First-principles data

According to r2SCAN+rVV10, the band of the Si-O stretch of OH bonded to Si (mixed with the motion of the slab's own bonds; the lower in wavenumber of 2 such; one mode per cell) at the reacting site after the step O-H* + SiMe3(NMe2) → O-SiMe2(NMe2)* + CH4 on amorphous SiO2 surface with 4.1 OH groups per nm² (1.5 nm² surface cell) (remark: such values missed their lab check in r2SCAN+rVV10; one small patch, and a learned potential made the glass; noisy force constants; the product may have lower forms) has a harmonic normal-mode frequency of 940 cm⁻¹.

According to r2SCAN (VASP), C_Si at the ISF on the (111) plane in Si (silicon) [Fd-3m] (defect charge of 0) has a relaxation volume at a bulk-like site far from the fault plane of -24.7 Å^3.

At the harmonic transition-state theory on r2SCAN+rVV10//rev-vdW-DF2 level, the elementary step Mo(NH2)(CO)2* → Mo(NH)(CO)2* + H* on β-Mo2N(001) (Mo/N termination) (remark: the same calculation in rev-vdW-DF2 missed its lab check on barriers) shows a log10 of the backward rate constant in site⁻¹ s⁻¹ at 300 °C and unit coverages of -0.2.

According to PBEsol + Boltzmann transport, B2 ScRu [Pm-3m] (remark: the same calculation in r2SCAN missed its lab check) has an electron-phonon resistivity ρe-ph at T = 295 K of 8.11 μΩ cm, an electron-phonon resistivity ρe-ph at T = 373 K of 10.4 μΩ cm and an electron-phonon resistivity ρe-ph at T = 673 K of 18.1 μΩ cm.

At the transition-state theory on r2SCAN+rVV10 level, the reaction [C4H9S]* + Ru(tmm)(CO)3 → [C4H9S]Ru(tmm)(CO)2* + CO (Ru(tmm)(CO)3 = tricarbonyl(trimethylenemethane)ruthenium) at a full inhibitor layer of butanethiol (bound by BuSH → C4H9S* + ½ H2; 6.1 per nm²) on bare Cu(111) (1.48 nm² cell, gas at 10 Pa) (remark: not checked against measurements; from a constrained structure, not a true saddle; with estimated vibrations) shows a log10 of the prefactor of the reaction from the adsorbed state in s⁻¹ at 250 °C of 13.0 and a log10 of the forward rate constant from the adsorbed state (s⁻¹) at 250 °C of -59.1.

At the r2SCAN on r2SCAN+rVV10 geometries level, a freestanding ZrO2 membrane with (010) faces and 5 cation layers, derived from the centrosymmetric Pbcn polymorph (indices based on a 5.0 × 5.6 × 5.2 Å unit cell, bare surfaces) (remark: not checked against measurements) shows a bulk energy of the parent phase with respect to monoclinic P21/c bulk of 125.9 meV per cation.

At the B2GP-PLYP-D3(BJ)//ωB97X-D3(BJ) level, the gas-phase dissociative electron attachment e⁻ + TaMe5 → TaMe4 + CH3⁻ (remark: not checked against measurements; a structure keeps a stray imaginary mode) shows a minimum energy thermochemically required for the reaction at 0 K of 2.45 eV.

At the r²SCAN level, an O atom (bonded to 1 In, 1 Ga and 1 Zn; 2.83 Å from the defect) at interstitial H (charge -1; as H on metal; nearest metals Zn at 1.7 Å, In at 1.8 Å, Ga at 2.5 Å, Zn at 3.3 Å and Zn at 3.3 Å) in amorphous phase of InGaZnO4 (270 K/ps quench) (remark: such values missed their lab check; a learned potential made the glass; usually not the lowest form at this charge) shows an oxygen-17 quadrupolar coupling C_Q of 5.15 MHz and a ηQ of 0.61.

According to B2GP-PLYP-D3(BJ)//ωB97X-D3(BJ), gaseous SnH3(NEt2) (name: (diethylamido)trihydridotin) (remark: not checked against measurements) has a first vertical ionization energy of 7.85 eV and an AIE of 7.28 eV.

At the r2SCAN+rVV10 on rescaled PBEsol geometries level, the solute Cd on the (111) surface of Ni [Fm-3m] (unreconstructed, with the A step (close-packed, with a square microfacet), on the vicinal (557) surface with terraces 12.0 Å wide, one Cd per 7.3 Å of step, relative to Cd in place of a top-layer Ni atom in the terrace's middle) (remark: not checked against measurements) shows a site energy for substitution of a step-edge Ni atom of -0.39 eV, a site energy of the solute embedded in the lower terrace in place of a top-layer nickel atom at the step foot of 0.31 eV, a relative energy of the step-bound adatom configuration (additional Ni atom taken at the bulk energy per atom) of -0.44 eV and a terrace adatom site energy E_site (bulk reference for the extra host Ni atom) of 0.17 eV.

According to PBE0-D3(BJ)/SMD//B3LYP-D4, the aqueous reaction H2O2 + In(OH)2(OIn(OH)2(H2O))(H2O) → In(OH)2(OOH)(H2O) + In(OH)3(H2O) (undissociated molecules at 1 mol/L in pure water, no explicit solvent) (remark: checked against only a few measurements) has a Gibbs free energy of reaction at 25 °C of 47.5 kJ/mol.

According to transition-state theory on r2SCAN+rVV10, the reaction [C4H9S]* + HfCp2Cl2 → Cl* + [C4H9S]Hf(C5H5)2Cl (HfCp2Cl2 = dichlorobis(cyclopentadienyl)hafnium) at a full inhibitor layer of butanethiol (bound by BuSH → C4H9S* + ½ H2; 5.7 per nm²) on clean Ru(0001) surface (at a gas pressure of 10 Pa, in a 1.57 nm² simulation cell) (remark: not checked against measurements; from a constrained structure, not a true saddle; with estimated vibrations) has a log10 of the prefactor of the reaction from the adsorbed state in s⁻¹ at 250 °C of 11.6 and a log10 of the forward rate constant from the adsorbed state (s⁻¹) at 250 °C of -60.6.

According to HSE, Pt incorporated on the Ga sublattice in CuAu-I GaAlAs2 (ordered alloy) has an emission FWHM at 300 K for electron capture in charge state 0 of 0.21 eV.

According to rev-vdW-DF2//r2SCAN+rVV10, BCl3 on a-Al2O3 with 7.2 F per nm² (coverage 0.90 per nm², reacted: split into BCl2 (on O) and Cl (on Al), 1 B-Cl bond opened) (remark: not checked against measurements; one small patch, and a learned potential made the glass; the surface is metastable, as it has a lower form; other products may be lower) has a ΔE_ads, reactive, from the gas phase (exothermic < 0) of -1.87 eV.

At the RPBE//rev-vdW-DF2 level, breakdown of H2 already adsorbed on mixed aluminum/scandium-terminated Al3Sc(111) into 2 adsorbed hydrogen atoms (remark: not checked against measurements) shows a ΔEr (each adsorbed species calculated separately) of -0.52 eV.

According to RPBE//r2SCAN+rVV10, the etch step *MoBr2 + *Br → MoBr3(g) (the Mo is an adatom, and takes Br from the terrace) on Mo(110) bearing 3.6 terrace Br per nm² (1.12 nm² supercell) (remark: not checked against measurements; a higher saddle may lie on the way; a lower path may exist; other bonds change too) has an energy barrier of 0.95 eV and an energy barrier of the back reaction from the adsorbed products of 0.34 eV.

At the a collision-limit estimate on ωB97M-V//PBE0-D3(BJ) with Lindemann falloff level, the gas-phase reaction RhH(PF3)4 → Rh(PF3)4 + H (remark: not checked against measurements) shows an upper bound on the rate constant as log10(k/s⁻¹), 300 °C, 100 Pa N2 of -11.5.

According to ωB97M-V//r2SCAN+rVV10, Si2Cl6 adsorbed on β-Si3N4(0001) with 6.0 OH and 6.0 NH per nm² (coverage 0.67 per nm², intact) (remark: not checked against measurements; partly dissociated, with a bond stretched by over 18%; the surface is metastable, as it has a lower form; a bond of the surface opens) has an energy of adsorption, negative when adsorption is favorable of -1.05 eV.

According to LAK on r2SCAN geometries, an O atom (bonded to 1 In and 2 Ga at 1.85 to 2.11 Å) (the higher in coupling of 2 such) in amorphous phase of In-Ga-Zn-O with 2:2:1 cation stoichiometry (quenched structure 5, no defects) (remark: such values missed their lab check; a learned potential made the glass) has an oxygen-17 quadrupolar coupling C_Q of 5.68 MHz.

At the r²SCAN level, polar orthorhombic (Pca21) HfO2 with Sn on 3.12% of the cation sites and uncompensated vacancies on 1.56% of the O sites (stress-free, one quasi-random Hf31SnO63 cell) (remark: not checked against measurements) shows a cell parameter a of 5.258 Å, a b of 5.023 Å and a unit-cell dimension along the c axis of 5.069 Å.

At the ωB97M-V//ωB97X-D3(BJ) level, the gas-phase dissociative ionization e⁻ + Ta(NEt)Cl3 → Ta(NEt)Cl2⁺ + Cl + 2 e⁻ (remark: not checked against measurements) shows a minimum energy thermochemically required for the reaction at 0 K of 12.68 eV.

According to GGA-PBEsol, monoclinic (P21/c) ZrO2 with Ga on 6.25% of the cation sites and F on 3.12% of the anion sites (stress-free, one quasi-random Zr30Ga2O62F2 cell) (remark: not checked against measurements) has an energy relative to the polar orthorhombic Pca2_1 phase of -43.0 meV per formula unit.

At the r2SCAN+rVV10 level, an isolated Co atom on suspended single-layer h-BN containing a V_B, strained 6% biaxially in tension (as adsorbed, periodic sheet model with 71 atoms) shows a highest occupied level relative to vacuum on the atom side of -6.20 eV and a LUMO energy relative to the vacuum level on the atom's side of -4.29 eV.

At the RPBE on rescaled rev-vdW-DF2 geometries level, H adsorbed on Rh(110) (1.6 hydrogen atoms per square nanometre, energetically most favourable site) (remark: the same calculation in rev-vdW-DF2 missed its lab check on pure metals) shows a chemisorption energy of hydrogen (reference: 0.5 H2 gas, exothermic negative) of -0.27 eV.